crystal	symmetry	system	method	remark	mean electron effective mass [m_e]
ZnAlGaSe2Te2	C2, #5	-	DFT-PBEsol	doubtful	0.17
pyrite-type MgSe2	-	-	DFT-PBEsol	-	0.61
ordered As2Te1.5S1.5	Cm, #8	+2.4% (001) biaxial strain, out-of-plane dimension fixed	HSE06+D3	doubtful	0.28
Sr2Ca4SeTe5	C2/m	+2% uniaxial strain along [010]	DFT (LDA)	doubtful	0.34
Li2GeSe3	Imm2, #44	-	AM05	doubtful	0.24
ordered Mg0.75Hg0.25S	P-43m, #215	-	DFT-r2SCAN	-	0.23
Ba3ZrTi2O9	Amm2, #38	+0.5% isotropic strain within the (001) plane	DFT-PBEsol	-	0.68
MgHfTiO5	Cmc2_1, #36	+1.6% isotropic strain within the (001) plane	DFT-r2SCAN	doubtful	3.02